Simulation summary

Σ35 (513)[11-2] symmetric tilt grain boundary in diamond-cubic Ge / DFT (PBEsol) (remark: not checked against measurements) / grain boundary formation energy 0.323 J/m²
asymmetric 47° GB with boundary planes (-3 7 -6) and (-3 1 -6) in MoSi2 with the C11b structure / RPBE (remark: not checked against measurements; a lower structure may exist) / GBE 2.01 J/m²
Σ55 (756)[11-2] symmetric tilt grain boundary in fcc Al / r2SCAN meta-GGA (remark: this method missed its lab check) / GBE 0.548 J/m² / excess volume per unit area 0.33 Å
[1-210] symmetric tilt grain boundary with (40-43) boundary plane in hcp Ru / RPBE (remark: the same calculation in r2SCAN missed its lab check) / grain boundary formation energy 1.611 J/m²